Computed values

## orthorhombic (Pca2_1) Hf₀.₅Zr₀.₅O₂(001) ferroelectric capacitor with W(110) electrodes at zero bias, 8 cation planes thick, ordered alloy, bcc W strained to fit the film, abrupt single-domain model, polarization counted from cubic fluorite, with 1/2 F added for each outermost cation at its top interface, at the bottom electrode
RPBE on r2SCAN+rVV10 geometries results
remark: the same calculation in r2SCAN+rVV10 missed its lab check; includes any change in the interface's bonding
ferroelectric modulation of the electron barrier height (polarisation away from minus towards the electrode): -0.18 eV

## orthorhombic (Pca2_1) Hf₀.₅Zr₀.₅O₂(111) ferroelectric capacitor with Ru(0001) electrodes at zero bias, 6 cation planes thick, ordered alloy, hcp Ru strained to fit the film, abrupt single-domain model, polarization counted from cubic fluorite, with W in place of all the outermost cations and 1 O added for each outermost cation at its top interface, at the bottom electrode
TASK on r2SCAN+rVV10 geometries results
remark: the same calculation in r2SCAN+rVV10 missed its lab check; includes any change in the interface's bonding
ferroelectric modulation of the electron barrier height (polarisation away from minus towards the electrode): -0.23 eV

## orthorhombic (Pca2_1) Hf₀.₅Zr₀.₅O₂(001) ferroelectric capacitor with Mo(110) electrodes at zero bias, 8 cation planes thick, ordered alloy, bcc Mo strained to fit the film, abrupt single-domain model, polarization counted from cubic fluorite, with 1 O added for each outermost cation at its top interface, at the top electrode
PBEsol on r2SCAN+rVV10 geometries results
remark: the same calculation in r2SCAN+rVV10 missed its lab check; includes any change in the interface's bonding
ferroelectric modulation of the electron barrier height (polarisation away from minus towards the electrode): 0.30 eV

## a shorted capacitor of wurtzite Al0.67Sc0.33N (0001) between Al(111) electrodes, 8 cation planes thick, ordered alloy with zigzag chains of the rarer cation, fcc Al strained to fit the film, abrupt single-domain model, with 1/3 N removed for each outermost cation at its top interface, at the bottom electrode
r2SCAN+rVV10 results
remark: this method missed its lab check; an electrode reconstructed; includes any change in the interface's bonding
ferroelectric modulation of the electron barrier height (polarisation away from minus towards the electrode): -0.26 eV
ferroelectric modulation of the electron barrier height after scaling to a thick film (polarisation away from minus towards the electrode): -0.26 eV
effective screening length of the electrodes: -0.011 Å